Computed values

When Ar migration by the interstitial mechanism in ZrSi2 in Cmcm (at rest Ar takes a site of Si and pushes that atom out) is calculated with r²SCAN (remark: not checked against measurements; the small cell strains the saddle, raising its energy; reaching this path from the most stable site may cost more), the activation energy for migration in the (010) plane neglecting zero-point energy is 0.82 eV and the energy barrier to diffusion parallel to the (010) plane including zero-point vibrational energy is 0.81 eV.
We ran r²SCAN+rVV10 on rescaled r²SCAN geometries on B interstitial migration in C1 Mo2 in #60 (remark: not checked against measurements) and found that its activation energy for migration in the (010) plane neglecting zero-point energy is 2.59 eV and its diffusion barrier in the (010) plane with r2SCAN zero-point correction is 2.58 eV.
When I interstitial migration in Si2 Ti1 in #63 (host Si pushed off its site and replaced by I in the relaxed initial state) is calculated with RPBE on rescaled r²SCAN geometries (remark: not checked against measurements; the lowest interstitial has a host atom off its site, which may take a high barrier to reach; the small cell strains the interstitial, raising its energy; the small cell strains the saddle, raising its energy; a lower path may have been missed; reaching this path from the most stable site may cost more), the activation energy for migration in the (010) plane neglecting zero-point energy is 2.11 eV and the diffusion barrier in the (010) plane with r2SCAN zero-point correction is 2.10 eV.